According to r2SCAN, LiMgAlH6 in P321, trigonal (temperature: 360, phases: crystal) has a volume of the crystal at 360 K, by ab initio dynamics of 9.05 Å³ per atom.